NdPd6Au5 (Immm) | Meep, on r2SCAN | WGP ER (λ = 193 nm) 15.9 dB | wire-grid transmittance T at λ = 193 nm 26 %
Ba3MgRe2O9 (P-3m1) | Meep, on r2SCAN with the gap of HSE06 | WGP ER (λ = 193 nm) 9.8 dB | wire-grid transmittance T at λ = 193 nm 36 %
SrY2Cu2O6 (I4/mmm) | Meep, on r2SCAN+U with the gap of HSE06 | WGP ER (λ = 193 nm) 9.3 dB | wire-grid transmittance T at λ = 193 nm 56 %
Ni2Ga2Si (P-3m1), gap: HSE06, wavelength: 193, period: 100, width: 30, height: 150 | Meep, on r2SCAN | WGP ER (λ = 193 nm) 20.4 dB | wire-grid transmittance T at λ = 193 nm 32 %
Ho6SbO12 (R-3) | Meep, on r2SCAN | WGP ER (λ = 193 nm) 9.0 dB | wire-grid transmittance T at λ = 193 nm 55 %
zircon-type ScPO4 (I41/amd) | Meep, on r2SCAN with the gap of HSE06 | WGP ER (λ = 193 nm) 0.2 dB | wire-grid transmittance T at λ = 193 nm 96 %
La6Mg23P (Fm-3m) | Meep, on r2SCAN | WGP ER (λ = 193 nm) 0.2 dB | wire-grid transmittance T at λ = 193 nm 22 %
KVO2(SO4) (P21/c) | Meep, on r2SCAN+U with the gap of HSE06 | WGP ER (λ = 193 nm) 15.4 dB | wire-grid transmittance T at λ = 193 nm 43 %
wurtzite GaN (P63mc) | Meep, on r2SCAN with the gap of HSE06 | WGP ER (λ = 193 nm) 12.2 dB | wire-grid transmittance T at λ = 193 nm 28 %
Ruddlesden-Popper Ba2ZrO4 (I4/mmm) | Meep, on r2SCAN with the gap of HSE06 | WGP ER (λ = 193 nm) 23.0 dB | wire-grid transmittance T at λ = 193 nm 21 %
pyrite-type NiAs2 (Pa-3) | Meep, on r2SCAN | WGP ER (λ = 193 nm) 13.6 dB | wire-grid transmittance T at λ = 193 nm 27 %
CsGdCdSe3 (Cmcm), gap: own, wavelength: 193, period: 100, width: 30, height: 150 | Meep, on r2SCAN | WGP ER (λ = 193 nm) 26.6 dB | wire-grid transmittance T at λ = 193 nm 28 %